{"compound": "monoclinic Cs₂Y₂PuS₆ (cesium yttrium plutonium sulfide)", "space_group": "C2/m", "method": "r2SCAN+rVV10", "shortest Pu–S distance [Å]": 2.70, "shortest Y–S distance [Å]": 2.74, "shortest Cs–S distance [Å]": 3.49}
{"compound": "orthorhombic Rb₂OsBr₂Cl₄", "space_group": "Fmmm", "method": "r2SCAN+rVV10", "shortest Os–Cl distance [Å]": 2.31, "shortest Os–Br distance [Å]": 2.50, "shortest Rb–Cl distance [Å]": 3.51}
{"compound": "triclinic K₄CoP₂S₈", "space_group": "P1̄", "method": "r2SCAN+rVV10", "shortest P–S distance [Å]": 2.01, "shortest Co–S distance [Å]": 2.23, "shortest K–S distance [Å]": 3.09}
{"compound": "tetragonal KBaAg₂Te₄ (potassium barium silver telluride)", "space_group": "I4mm", "method": "r2SCAN+rVV10", "shortest Ag–Te distance [Å]": 2.83, "Te–Te nearest-neighbor distance [Å]": 3.20, "shortest Ba–Te distance [Å]": 3.45, "shortest K–Te distance [Å]": 3.50}
{"compound": "monoclinic Fr₃GeS₃", "space_group": "C2/m", "method": "r2SCAN+rVV10", "shortest Ge–S distance [Å]": 2.24, "shortest Fr–S distance [Å]": 3.51}
{"compound": "LaIrAs2", "space_group": "Cmcm", "method": "r²SCAN", "shortest Ir–As distance [Å]": 2.46, "shortest La–As distance [Å]": 3.18}
{"compound": "MgCo4In", "space_group": "F-43m", "method": "r²SCAN", "Co–Co nearest-neighbor distance [Å]": 2.43, "shortest Co–In distance [Å]": 2.86, "shortest Mg–Co distance [Å]": 2.86}
{"compound": "PbCuF4", "space_group": "I4/mcm", "method": "r2SCAN+U", "shortest Cu–F distance [Å]": 1.90, "shortest Pb–F distance [Å]": 2.54}